1. LiPd₆In₈ (Pm3̄m, No. 221): r²SCAN crystal density 9.42 g/cm3, energy above the lowest-energy combination of other phases 65 meV/atom, E_coh 3.52 eV/atom, density of states at the Fermi level 0.34 per eV per atom
2. Rh₃CuAl₂(112̄0) surface (P3̄m1, No. 164): r²SCAN specific surface energy 2.19 J/m2